wurtzite AlN, Hf-Mg pair (HfAl–MgAl), charge +1, spin 1/2, about Cs symmetry, nucleus: N with 3 Al at 1.91 Å and 1 Mg at 2.18 Å, with the most spin by HSE06 => nitrogen-14 hyperfine interaction tensor eigenvalue closest to zero -13.8 MHz, intermediate-magnitude principal value of the ¹⁴N hyperfine tensor -13.8 MHz, largest-magnitude principal value of the ¹⁴N hyperfine tensor 79.1 MHz, part of the ¹⁴N hyperfine constant a_iso due to core-electron spin polarization -30.8 MHz